crystal; space group; case; method; remark; surface formation energy [J m-2]
Sc₆Ru₅Co; Immm; (001)-oriented surface, 13.4 Å film; GGA-PBEsol; -; 2.06
ScZrSnC; P63mc; (11-20) surface, 5.0 Å film; PET-OMAD-S (machine-learned potential); -; 1.84
ScAu₈Ga₂; P-1; (100)-oriented surface, 9.9 Å film; MACE-MPA-0 (machine-learned potential); -; 0.65
Hf₂GaN; R-3m; (11-20)-oriented surface, 6.4 Å film; GGA-PBEsol; -; 2.14
Ti2PBi; P63/mmc; (11-20) surface, 3.6 Å film; r²SCAN; -; 0.98
UPdSn; P6₃/mmc; (10-10)-oriented surface, 8.5 Å film; GGA-PBEsol; -; 1.38
PtPd2Ge4; R-3m; (11-20) surface, 3.9 Å film; r²SCAN; -; 0.88
Pt2Pd; I4/mmm; (110) surface, 3.9 Å film; DFT-LDA; doubtful: it includes the strain energy of another functional's geometry; 2.39
Ba₂CdSb₂; Cmc2₁; (100)-oriented surface, 7.3 Å film; r2SCAN+SOC; doubtful: it includes the strain energy of another functional's geometry; 0.70
Ag5F4Br; I4/m; (100) surface, 3.9 Å film; PET-MAD-S 1.6 (machine-learned potential); -; 0.44
Co₇Ga₃; C2/m; (010)-oriented surface, 8.1 Å film; HSE; doubtful: it includes the strain energy of another functional's geometry; 1.47
Co3Pt4Ni; I4/mmm; (100) surface, 5.7 Å film; MACE-MPA-0 (machine-learned potential); -; 2.04
Ruddlesden–Popper K₂NiF₄; -; (001)-oriented surface, 6.5 Å film; HSE; not the ground state; 0.19
ScRuIn; I4mm; (110)-oriented surface, 4.7 Å film; r2SCAN+D3(BJ); -; 1.73
InSn₃Bi; P2₁/m; (100)-oriented surface, 7.7 Å film; HSE; doubtful: it includes the strain energy of another functional's geometry; 0.31
TiNb; P4/nmm; (110)-oriented surface, 4.6 Å film; GGA-PBEsol; -; 2.05